Relaxed structures from a DFT study of Hg on Zn's site at the threading edge (a-type) dislocation in ZnO (P63mc)

They can include metastable forms and reference structures, such as a clean host or a free molecule. Learned potentials proposed many of the starting structures, and made any amorphous part.

The defect in the perfect supercell (HgO336Zn335), relaxed in r2SCAN:
672
Lattice="17.7938 -19.6126 0 21.0291 19.6126 0 0 0 10.4225" pbc="T T T"
Hg 17.794 -17.739 0
O 16.176 -14.934 1.97
O 19.412 -14.934 1.97
O 22.651 -14.94 1.966
O 11.319 -12.139 1.967
O 14.549 -12.132 1.969
O 17.794 -12.134 1.962
O 21.039 -12.132 1.969
O 24.269 -12.138 1.967
O 9.704 -9.338 1.967
O 12.936 -9.334 1.967
O 16.175 -9.335 1.965
O 19.413 -9.335 1.965
O 22.652 -9.333 1.967
O 25.884 -9.337 1.966
O 8.088 -6.538 1.966
O 11.321 -6.535 1.966
O 14.558 -6.535 1.966
O 17.794 -6.535 1.966
O 21.03 -6.535 1.966
O 24.267 -6.534 1.966
O 27.5 -6.537 1.966
O 30.734 -6.539 1.966
O 6.472 -3.738 1.966
O 9.706 -3.735 1.966
O 12.941 -3.734 1.966
O 16.177 -3.734 1.966
O 19.412 -3.734 1.966
O 22.647 -3.734 1.966
O 25.882 -3.734 1.966
O 29.116 -3.736 1.966
O 32.351 -3.739 1.966
O 1.625 -0.94 1.971
O 4.857 -0.936 1.964
O 8.091 -0.933 1.966
O 11.325 -0.933 1.966
O 14.56 -0.933 1.966
O 17.794 -0.933 1.966
O 21.029 -0.933 1.966
O 24.263 -0.933 1.966
O 27.498 -0.933 1.966
O 30.731 -0.934 1.966
O 33.965 -0.937 1.964
O 37.198 -0.94 1.971
O 3.243 1.864 1.97
O 6.482 1.872 1.969
O 9.713 1.87 1.967
O 12.945 1.869 1.967
O 16.178 1.868 1.966
O 19.411 1.868 1.966
O 22.645 1.868 1.966
O 25.878 1.868 1.967
O 29.11 1.869 1.967
O 32.34 1.871 1.969
O 35.579 1.864 1.97
O 8.092 4.672 1.967
O 11.326 4.67 1.967
O 14.56 4.669 1.967
O 17.794 4.669 1.967
O 21.028 4.669 1.967
O 24.263 4.669 1.967
O 27.497 4.67 1.967
O 30.731 4.671 1.967
O 33.966 4.672 1.966
O 9.709 7.473 1.967
O 12.942 7.47 1.967
O 16.177 7.47 1.967
O 19.411 7.469 1.967
O 22.646 7.469 1.967
O 25.88 7.47 1.967
O 29.114 7.471 1.967
O 11.325 10.273 1.966
O 14.558 10.27 1.967
O 17.794 10.27 1.967
O 21.029 10.269 1.967
O 24.263 10.27 1.967
O 27.499 10.27 1.967
O 16.174 13.068 1.968
O 19.411 13.07 1.968
O 22.646 13.07 1.968
O 25.883 13.068 1.968
O 17.791 15.864 1.969
O 21.029 15.871 1.966
O 24.267 15.864 1.97
O 17.794 -17.745 2.243
Zn 14.557 -15.875 2.586
Zn 21.031 -15.875 2.586
Zn 17.794 -15.827 2.649
Zn 12.936 -13.073 2.596
Zn 16.172 -13.058 2.59
Zn 19.416 -13.058 2.59
Zn 22.652 -13.072 2.596
Zn 11.321 -10.271 2.594
Zn 14.555 -10.263 2.595
Zn 17.794 -10.267 2.592
Zn 21.033 -10.263 2.595
Zn 24.267 -10.27 2.594
Zn 27.501 -10.272 2.594
Zn 9.706 -7.471 2.594
Zn 12.94 -7.466 2.594
Zn 16.176 -7.467 2.593
Zn 19.412 -7.467 2.593
Zn 22.649 -7.466 2.594
Zn 25.883 -7.47 2.594
Zn 29.116 -7.472 2.594
Zn 4.859 -4.677 2.596
Zn 8.09 -4.671 2.594
Zn 11.324 -4.667 2.594
Zn 14.559 -4.667 2.593
Zn 17.794 -4.668 2.593
Zn 21.029 -4.667 2.593
Zn 24.265 -4.667 2.594
Zn 27.499 -4.669 2.594
Zn 30.732 -4.672 2.593
Zn 3.247 -1.881 2.591
Zn 6.475 -1.87 2.593
Zn 9.709 -1.867 2.593
Zn 12.943 -1.867 2.594
Zn 16.177 -1.867 2.594
Zn 19.412 -1.867 2.594
Zn 22.646 -1.867 2.594
Zn 25.88 -1.867 2.594
Zn 29.114 -1.869 2.593
Zn 32.347 -1.871 2.593
Zn 35.575 -1.881 2.591
Zn 1.661 0.908 2.649
Zn 4.87 0.93 2.591
Zn 8.098 0.933 2.595
Zn 11.329 0.934 2.594
Zn 14.561 0.934 2.594
Zn 17.795 0.934 2.594
Zn 21.028 0.934 2.594
Zn 24.262 0.934 2.594
Zn 27.494 0.934 2.595
Zn 30.725 0.932 2.595
Zn 33.953 0.93 2.591
Zn 37.162 0.908 2.65
Zn 6.475 3.74 2.596
Zn 9.709 3.737 2.595
Zn 12.943 3.736 2.594
Zn 16.177 3.735 2.594
Zn 19.411 3.735 2.594
Zn 22.645 3.735 2.594
Zn 25.88 3.736 2.594
Zn 29.114 3.737 2.595
Zn 32.349 3.739 2.596
Zn 8.091 6.54 2.595
Zn 11.325 6.538 2.595
Zn 14.559 6.537 2.594
Zn 17.794 6.536 2.594
Zn 21.029 6.536 2.595
Zn 24.263 6.536 2.595
Zn 27.498 6.537 2.595
Zn 30.732 6.539 2.595
Zn 12.94 9.338 2.595
Zn 16.176 9.337 2.595
Zn 19.411 9.336 2.595
Zn 22.646 9.336 2.595
Zn 25.881 9.337 2.595
Zn 29.117 9.338 2.595
Zn 14.556 12.137 2.595
Zn 17.793 12.137 2.595
Zn 21.029 12.136 2.595
Zn 24.264 12.137 2.595
Zn 27.502 12.137 2.595
Zn 16.17 14.935 2.595
Zn 19.412 14.937 2.597
Zn 22.646 14.937 2.597
Zn 21.029 17.741 2.588
O 14.55 -15.872 4.563
O 17.794 -15.852 4.627
O 21.038 -15.871 4.563
O 12.938 -13.072 4.573
O 16.173 -13.061 4.566
O 19.415 -13.061 4.566
O 22.65 -13.072 4.573
O 11.322 -10.271 4.572
O 14.556 -10.265 4.572
O 17.794 -10.268 4.57
O 21.032 -10.265 4.572
O 24.266 -10.271 4.572
O 27.5 -10.273 4.572
O 9.706 -7.471 4.572
O 12.94 -7.467 4.572
O 16.176 -7.468 4.571
O 19.412 -7.467 4.571
O 22.648 -7.467 4.572
O 25.882 -7.47 4.572
O 29.116 -7.472 4.572
O 4.858 -4.676 4.573
O 8.09 -4.671 4.571
O 11.324 -4.668 4.572
O 14.559 -4.668 4.571
O 17.794 -4.667 4.571
O 21.029 -4.667 4.571
O 24.264 -4.667 4.572
O 27.498 -4.67 4.572
O 30.732 -4.672 4.571
O 3.245 -1.878 4.568
O 6.474 -1.87 4.571
O 9.708 -1.868 4.571
O 12.943 -1.867 4.572
O 16.177 -1.867 4.572
O 19.412 -1.867 4.572
O 22.646 -1.867 4.572
O 25.881 -1.867 4.572
O 29.114 -1.869 4.571
O 32.348 -1.87 4.571
O 35.578 -1.879 4.568
O 1.639 0.922 4.627
O 4.867 0.931 4.568
O 8.096 0.933 4.572
O 11.328 0.934 4.572
O 14.561 0.934 4.572
O 17.794 0.934 4.572
O 21.028 0.934 4.572
O 24.262 0.934 4.572
O 27.495 0.933 4.572
O 30.727 0.932 4.572
O 33.956 0.93 4.568
O 37.184 0.921 4.627
O 6.474 3.738 4.574
O 9.708 3.737 4.572
O 12.943 3.736 4.572
O 16.177 3.735 4.572
O 19.411 3.735 4.572
O 22.646 3.735 4.572
O 25.88 3.736 4.572
O 29.114 3.736 4.572
O 32.349 3.737 4.574
O 8.09 6.539 4.573
O 11.324 6.538 4.572
O 14.559 6.537 4.572
O 17.794 6.536 4.572
O 21.029 6.536 4.573
O 24.263 6.537 4.573
O 27.498 6.537 4.573
O 30.733 6.538 4.573
O 12.94 9.338 4.572
O 16.176 9.337 4.573
O 19.411 9.337 4.573
O 22.646 9.337 4.573
O 25.882 9.338 4.573
O 29.117 9.339 4.572
O 14.556 12.137 4.572
O 17.793 12.137 4.573
O 21.029 12.138 4.573
O 24.265 12.138 4.573
O 27.502 12.138 4.572
O 16.171 14.936 4.573
O 19.411 14.938 4.574
O 22.647 14.938 4.574
O 21.029 17.734 4.564
Zn 17.794 -17.744 5.186
Zn 16.155 -14.925 5.199
Zn 19.433 -14.925 5.199
Zn 22.653 -14.939 5.202
Zn 11.32 -12.138 5.2
Zn 14.553 -12.132 5.198
Zn 17.794 -12.136 5.199
Zn 21.035 -12.132 5.198
Zn 24.268 -12.138 5.2
Zn 9.704 -9.338 5.2
Zn 12.938 -9.334 5.199
Zn 16.176 -9.335 5.198
Zn 19.412 -9.335 5.198
Zn 22.65 -9.334 5.199
Zn 25.884 -9.337 5.2
Zn 8.088 -6.538 5.199
Zn 11.322 -6.535 5.199
Zn 14.559 -6.535 5.199
Zn 17.794 -6.535 5.198
Zn 21.029 -6.535 5.199
Zn 24.266 -6.535 5.199
Zn 27.5 -6.537 5.199
Zn 30.734 -6.539 5.199
Zn 6.473 -3.737 5.199
Zn 9.707 -3.735 5.199
Zn 12.942 -3.735 5.199
Zn 16.177 -3.734 5.199
Zn 19.412 -3.734 5.199
Zn 22.647 -3.734 5.199
Zn 25.882 -3.734 5.199
Zn 29.116 -3.736 5.199
Zn 32.35 -3.738 5.199
Zn 1.622 -0.961 5.2
Zn 37.201 -0.961 5.2
Zn 4.856 -0.936 5.2
Zn 8.091 -0.935 5.199
Zn 11.325 -0.934 5.199
Zn 14.56 -0.933 5.199
Zn 17.794 -0.933 5.199
Zn 21.029 -0.933 5.199
Zn 24.263 -0.934 5.199
Zn 27.498 -0.934 5.199
Zn 30.732 -0.935 5.199
Zn 33.966 -0.936 5.199
Zn 3.261 1.879 5.2
Zn 6.48 1.869 5.199
Zn 9.712 1.869 5.2
Zn 12.944 1.868 5.199
Zn 16.178 1.868 5.199
Zn 19.411 1.868 5.2
Zn 22.645 1.868 5.2
Zn 25.879 1.868 5.2
Zn 29.111 1.868 5.2
Zn 32.343 1.868 5.199
Zn 35.562 1.878 5.2
Zn 8.092 4.672 5.2
Zn 11.326 4.67 5.2
Zn 14.56 4.669 5.2
Zn 17.794 4.669 5.2
Zn 21.028 4.669 5.2
Zn 24.263 4.669 5.2
Zn 27.497 4.67 5.2
Zn 30.731 4.671 5.2
Zn 33.964 4.673 5.202
Zn 9.708 7.473 5.2
Zn 12.942 7.471 5.2
Zn 16.177 7.47 5.2
Zn 19.411 7.47 5.2
Zn 22.646 7.47 5.2
Zn 25.881 7.47 5.2
Zn 29.115 7.471 5.2
Zn 11.324 10.273 5.2
Zn 14.558 10.27 5.2
Zn 17.793 10.27 5.2
Zn 21.029 10.27 5.2
Zn 24.264 10.27 5.2
Zn 27.499 10.271 5.2
Zn 16.174 13.069 5.2
Zn 19.41 13.07 5.201
Zn 22.647 13.07 5.201
Zn 25.883 13.069 5.2
Zn 17.789 15.867 5.2
Zn 21.029 15.869 5.203
Zn 24.268 15.868 5.2
O 17.794 -17.744 7.193
O 16.149 -14.924 7.17
O 19.438 -14.924 7.17
O 22.655 -14.937 7.181
O 11.319 -12.137 7.178
O 14.551 -12.13 7.175
O 17.794 -12.137 7.177
O 21.037 -12.13 7.175
O 24.269 -12.137 7.178
O 9.703 -9.338 7.178
O 12.936 -9.333 7.177
O 16.176 -9.335 7.176
O 19.412 -9.335 7.176
O 22.652 -9.333 7.177
O 25.885 -9.337 7.178
O 8.088 -6.538 7.177
O 11.322 -6.535 7.177
O 14.558 -6.535 7.177
O 17.794 -6.535 7.176
O 21.03 -6.535 7.177
O 24.267 -6.534 7.177
O 27.5 -6.537 7.177
O 30.734 -6.539 7.177
O 6.472 -3.738 7.177
O 9.706 -3.735 7.177
O 12.942 -3.734 7.177
O 16.177 -3.734 7.177
O 19.412 -3.734 7.177
O 22.647 -3.734 7.177
O 25.882 -3.734 7.177
O 29.116 -3.736 7.177
O 32.35 -3.738 7.177
O 1.62 -0.965 7.172
O 37.203 -0.966 7.172
O 4.855 -0.935 7.177
O 8.091 -0.934 7.177
O 11.325 -0.933 7.177
O 14.56 -0.933 7.177
O 17.794 -0.933 7.177
O 21.029 -0.933 7.177
O 24.263 -0.934 7.177
O 27.498 -0.934 7.177
O 30.732 -0.935 7.177
O 33.967 -0.936 7.177
O 3.264 1.882 7.171
O 6.483 1.87 7.176
O 9.713 1.869 7.177
O 12.945 1.869 7.177
O 16.178 1.868 7.177
O 19.412 1.868 7.177
O 22.645 1.868 7.177
O 25.878 1.868 7.177
O 29.11 1.869 7.177
O 32.34 1.869 7.176
O 35.559 1.882 7.171
O 8.094 4.672 7.178
O 11.327 4.67 7.178
O 14.56 4.669 7.178
O 17.794 4.669 7.178
O 21.028 4.669 7.178
O 24.262 4.669 7.178
O 27.496 4.67 7.178
O 30.729 4.671 7.178
O 33.961 4.675 7.181
O 9.709 7.473 7.178
O 12.942 7.47 7.178
O 16.177 7.47 7.178
O 19.411 7.469 7.178
O 22.646 7.469 7.178
O 25.88 7.47 7.178
O 29.114 7.471 7.178
O 11.325 10.273 7.178
O 14.558 10.269 7.178
O 17.793 10.269 7.178
O 21.029 10.269 7.178
O 24.264 10.27 7.178
O 27.499 10.27 7.178
O 16.174 13.068 7.177
O 19.41 13.068 7.179
O 22.647 13.068 7.179
O 25.883 13.068 7.177
O 17.789 15.865 7.176
O 21.029 15.867 7.181
O 24.269 15.865 7.176
Zn 17.794 -15.844 7.741
Zn 1.644 0.919 7.744
Zn 37.179 0.919 7.744
Zn 14.55 -15.872 7.814
Zn 21.037 -15.871 7.813
Zn 12.938 -13.069 7.804
Zn 16.17 -13.06 7.808
Zn 19.418 -13.06 7.808
Zn 22.65 -13.069 7.804
Zn 11.322 -10.27 7.805
Zn 14.556 -10.264 7.803
Zn 17.794 -10.268 7.803
Zn 21.033 -10.264 7.803
Zn 24.267 -10.269 7.805
Zn 27.501 -10.272 7.805
Zn 9.706 -7.47 7.805
Zn 12.94 -7.466 7.804
Zn 16.176 -7.468 7.804
Zn 19.412 -7.467 7.804
Zn 22.648 -7.466 7.804
Zn 25.883 -7.469 7.805
Zn 29.116 -7.472 7.805
Zn 4.858 -4.677 7.804
Zn 8.09 -4.67 7.805
Zn 11.324 -4.667 7.804
Zn 14.559 -4.667 7.804
Zn 17.794 -4.667 7.804
Zn 21.029 -4.667 7.804
Zn 24.265 -4.667 7.805
Zn 27.499 -4.669 7.805
Zn 30.732 -4.671 7.805
Zn 3.244 -1.879 7.809
Zn 6.474 -1.87 7.804
Zn 9.708 -1.868 7.805
Zn 12.943 -1.867 7.805
Zn 16.177 -1.867 7.805
Zn 19.412 -1.867 7.805
Zn 22.646 -1.867 7.805
Zn 25.88 -1.867 7.805
Zn 29.114 -1.869 7.805
Zn 32.348 -1.87 7.804
Zn 35.579 -1.88 7.809
Zn 4.867 0.932 7.809
Zn 8.097 0.933 7.804
Zn 11.329 0.934 7.805
Zn 14.561 0.934 7.805
Zn 17.795 0.934 7.805
Zn 21.028 0.934 7.805
Zn 24.262 0.934 7.805
Zn 27.494 0.933 7.805
Zn 30.726 0.932 7.804
Zn 33.956 0.932 7.809
Zn 6.477 3.737 7.804
Zn 9.71 3.736 7.805
Zn 12.943 3.736 7.805
Zn 16.177 3.735 7.805
Zn 19.411 3.735 7.805
Zn 22.645 3.735 7.805
Zn 25.879 3.735 7.805
Zn 29.113 3.736 7.805
Zn 32.346 3.736 7.804
Zn 8.091 6.54 7.805
Zn 11.325 6.538 7.805
Zn 14.559 6.537 7.805
Zn 17.794 6.536 7.805
Zn 21.029 6.536 7.806
Zn 24.263 6.536 7.805
Zn 27.498 6.537 7.805
Zn 30.732 6.539 7.805
Zn 12.94 9.338 7.805
Zn 16.175 9.337 7.805
Zn 19.411 9.336 7.806
Zn 22.646 9.336 7.806
Zn 25.882 9.337 7.806
Zn 29.117 9.339 7.805
Zn 14.556 12.137 7.805
Zn 17.792 12.137 7.806
Zn 21.029 12.137 7.806
Zn 24.266 12.137 7.806
Zn 27.502 12.137 7.805
Zn 16.17 14.935 7.804
Zn 19.408 14.936 7.804
Zn 22.649 14.937 7.804
Zn 21.029 17.735 7.814
O 17.794 -15.632 9.696
O 1.824 0.815 9.7
O 36.999 0.814 9.7
O 14.551 -15.873 9.795
O 21.036 -15.872 9.795
O 12.933 -13.068 9.783
O 22.655 -13.068 9.783
O 16.155 -13.019 9.783
O 19.434 -13.019 9.783
O 11.32 -10.269 9.783
O 17.794 -10.255 9.781
O 24.268 -10.268 9.783
O 27.501 -10.272 9.783
O 14.55 -10.25 9.781
O 21.039 -10.249 9.781
O 9.707 -7.471 9.783
O 12.938 -7.462 9.782
O 16.176 -7.463 9.782
O 19.413 -7.462 9.782
O 22.65 -7.461 9.782
O 25.883 -7.469 9.783
O 29.115 -7.473 9.783
O 4.867 -4.689 9.782
O 8.094 -4.673 9.783
O 11.325 -4.667 9.782
O 14.559 -4.666 9.782
O 17.794 -4.665 9.782
O 21.029 -4.665 9.782
O 24.265 -4.665 9.782
O 27.497 -4.67 9.783
O 30.729 -4.674 9.783
O 3.271 -1.913 9.784
O 6.484 -1.876 9.782
O 9.713 -1.869 9.782
O 12.944 -1.867 9.783
O 16.178 -1.866 9.783
O 19.412 -1.866 9.783
O 22.645 -1.866 9.783
O 25.879 -1.867 9.783
O 29.11 -1.87 9.783
O 32.338 -1.876 9.782
O 35.552 -1.913 9.784
O 4.91 0.926 9.784
O 8.112 0.932 9.781
O 11.334 0.933 9.782
O 14.563 0.934 9.783
O 17.795 0.934 9.783
O 21.028 0.934 9.783
O 24.26 0.934 9.783
O 27.489 0.933 9.783
O 30.711 0.93 9.781
O 33.913 0.925 9.784
O 6.48 3.74 9.783
O 9.711 3.737 9.784
O 12.944 3.736 9.783
O 16.177 3.735 9.783
O 19.411 3.735 9.783
O 22.645 3.735 9.783
O 25.878 3.736 9.783
O 29.111 3.737 9.784
O 32.343 3.739 9.783
O 8.093 6.541 9.783
O 11.325 6.538 9.783
O 14.559 6.536 9.783
O 17.794 6.536 9.784
O 21.028 6.536 9.784
O 24.263 6.536 9.784
O 27.497 6.537 9.784
O 30.73 6.539 9.783
O 12.939 9.336 9.783
O 16.175 9.336 9.784
O 19.411 9.335 9.784
O 22.646 9.336 9.784
O 25.882 9.336 9.784
O 29.117 9.338 9.783
O 14.552 12.133 9.783
O 17.792 12.134 9.784
O 21.029 12.134 9.784
O 24.265 12.135 9.784
O 27.505 12.133 9.783
O 16.161 14.923 9.782
O 19.41 14.931 9.784
O 22.648 14.931 9.784
O 21.029 17.734 9.795
Zn 16.141 -14.882 10.413
Zn 19.447 -14.882 10.413
Zn 22.661 -14.934 10.41
Zn 11.315 -12.136 10.411
Zn 14.535 -12.111 10.414
Zn 17.794 -12.125 10.404
Zn 21.053 -12.11 10.414
Zn 24.273 -12.135 10.411
Zn 9.703 -9.338 10.411
Zn 12.932 -9.326 10.411
Zn 16.174 -9.33 10.409
Zn 19.414 -9.33 10.409
Zn 22.657 -9.325 10.411
Zn 25.886 -9.336 10.411
Zn 8.089 -6.539 10.411
Zn 11.32 -6.532 10.411
Zn 14.558 -6.533 10.41
Zn 17.794 -6.533 10.41
Zn 21.031 -6.532 10.41
Zn 24.268 -6.532 10.411
Zn 27.5 -6.537 10.411
Zn 30.733 -6.541 10.411
Zn 6.476 -3.741 10.41
Zn 9.707 -3.735 10.41
Zn 12.942 -3.734 10.41
Zn 16.177 -3.734 10.41
Zn 19.412 -3.733 10.41
Zn 22.647 -3.733 10.41
Zn 25.882 -3.734 10.411
Zn 29.114 -3.737 10.41
Zn 32.347 -3.742 10.41
Zn 1.65 -0.994 10.415
Zn 37.173 -0.994 10.415
Zn 4.865 -0.941 10.406
Zn 8.095 -0.935 10.41
Zn 11.328 -0.933 10.41
Zn 14.561 -0.933 10.41
Zn 17.795 -0.933 10.411
Zn 21.029 -0.933 10.411
Zn 24.262 -0.933 10.411
Zn 27.496 -0.934 10.411
Zn 30.727 -0.936 10.41
Zn 33.957 -0.942 10.406
Zn 3.304 1.87 10.414
Zn 6.507 1.874 10.414
Zn 9.722 1.87 10.412
Zn 12.948 1.869 10.411
Zn 16.179 1.868 10.411
Zn 19.411 1.868 10.411
Zn 22.644 1.868 10.411
Zn 25.875 1.869 10.411
Zn 29.101 1.87 10.412
Zn 32.316 1.873 10.414
Zn 35.519 1.869 10.414
Zn 8.097 4.675 10.411
Zn 11.328 4.671 10.411
Zn 14.561 4.669 10.411
Zn 17.794 4.669 10.411
Zn 21.028 4.668 10.411
Zn 24.262 4.669 10.411
Zn 27.494 4.67 10.411
Zn 30.726 4.673 10.412
Zn 33.956 4.678 10.41
Zn 9.71 7.474 10.411
Zn 12.943 7.47 10.411
Zn 16.177 7.469 10.411
Zn 19.411 7.468 10.411
Zn 22.645 7.468 10.412
Zn 25.88 7.469 10.412
Zn 29.113 7.471 10.412
Zn 11.324 10.273 10.411
Zn 14.557 10.267 10.412
Zn 17.793 10.267 10.412
Zn 21.029 10.267 10.412
Zn 24.264 10.268 10.412
Zn 27.5 10.268 10.412
Zn 16.17 13.06 10.412
Zn 19.411 13.064 10.412
Zn 22.646 13.064 10.412
Zn 25.887 13.06 10.412
Zn 17.78 15.842 10.414
Zn 24.277 15.842 10.414
Zn 21.029 15.859 10.411
